First-principles data

ScCoFeGe2 (space group I-4m2), -2.25% biaxial strain in the (001) plane, other dimensions held by PBEsol => average DOS within approximately ±0.2 eV of the Fermi level 0.683 states/eV per atom, strain energy 16.19 meV/atom, direction-averaged in-plane stress σip (positive for tension) -8.192 GPa
thortveitite-type In2Si2O7, under uniaxial strain of -1.6% in the [010] direction by evGW0@r2SCAN => calculated Eg (direct) 5.726 eV
Fe4HfSi3 (space group P4/mmm), -3% biaxial strain in the (001) plane, other dimensions held by r2SCAN (remark: doubtful: the average over energy may be far from the value at the Fermi level itself, and can even change the other way) => average DOS within approximately ±0.2 eV of the Fermi level 0.245 states/eV per atom
rhombohedral Ni3C by PBEsol (remark: without LO-TO splitting) => highest phonon wavenumber at q = 0 (without LO–TO splitting) 705 1/cm
AgAlSe2 (space group P42/m) by vdW-DF3-opt1 (remark: without LO-TO splitting) => highest phonon wavenumber at q = 0 (without LO–TO splitting) 423 1/cm
GaTaO4 (space group I41md) by MN12-SX => calculated Eg (direct) 4.283 eV
BiSbO3 (space group Pna21), under uniaxial strain of +1.5% in the [100] direction by PBE0-1/3 => calculated Eg (direct) 4.667 eV
IBr (space group Cmcm) by DSH => calculated bandgap energy 2.9 eV
CaZnTeO5 (space group C2/c) by r2SCAN => calculated bandgap energy 2.6 eV
Ta2V3C2N3 (space group P-6m2) by r2SCAN => electrical resistivity at 300 K 57 micro-ohm cm
Zn2SnGeP4 (space group I-4), +1.2% [100]/[001] shear strain by PBEsol => strain energy 0.554 meV/atom, shear stress component 0.705 GPa
In2BiSbO8 (space group Immm) by r2SCAN => calculated bandgap energy 0.3 eV
PbCd3Se4 (space group I-42m) by MS1 => ΔEf -0.5 eV/atom
Ba2ScZrO6 (space group Fm-3m) by r2SCAN => average DOS within approximately ±0.2 eV of the Fermi level 0.696 states/eV per atom, VRH shear modulus G 80.06 GPa, E_VRH 202.2 GPa, Hill-averaged Poisson ratio 0.263, longitudinal sound speed in the polycrystalline material 6.608 km/s, S-wave velocity of the polycrystalline material 3.748 km/s
Rb3K2AgSb2 (space group R-3m) by r2SCAN+SOC => electron effective mass 0.20 m_0
AlN (space group Fm-3m), (110) biaxial strain, ε = -3% by SG4 => strain energy 34.14 meV/atom, direction-averaged in-plane stress σip (positive for tension) -23.11 GPa
AgMg2GaTe4 (space group I-42m) by GW (G0W0 from r2SCAN) => calculated Eg (direct) 2.487 eV
InGa6P7 (space group R3m) by PBEsol => calculated bandgap energy 1.1 eV
Cs3KAu2AsP (space group Pm), +2% biaxial strain in the (001) plane, other dimensions held by r2SCAN (remark: without LO-TO splitting) => highest phonon wavenumber at q = 0 (without LO–TO splitting) 283 1/cm
Cu2CdGeTe4 (space group I-42m), on the lattice of Cu2ZnGeTe4 by MN15 => calculated bandgap energy 2.2 eV
GaAl2N3 (space group Imm2) by PET-MAD-S 1.6+D3(BJ) (machine-learned potential) => orientation-averaged phonon thermal conductivity at room temperature 112.9 W m⁻¹ K⁻¹, average κL at room temperature (isotopically pure) 118.9 W m⁻¹ K⁻¹
Co9Cu2Pd (space group Immm) by EAM (force field) => cell volume per atom 12 Å^3/atom
HfNbV2C4 (space group Cmmm) by r2SCAN+SOC => average DOS within approximately ±0.2 eV of the Fermi level 0.505 states/eV per atom
La2NiZn (space group Amm2), under an applied pressure of 6 GPa by HSE06 => cell volume per atom 23 Å^3/atom